## hexagonal LuIr3B2 [P6/mmm, no. 191]
r2SCAN results
density of states within about 0.2 eV of the Fermi energy: 0.293 states/eV per atom
unscreened plasma energy averaged over polarisation directions: 4.390 eV
ω_p (basal plane): 3.361 eV
unscreened plasma frequency along c: 5.936 eV
bulk resistivity × MFP, directional mean: 15.59 10⁻¹⁶ Ω m²
basal-plane ρλ: 24.33 10⁻¹⁶ Ω m²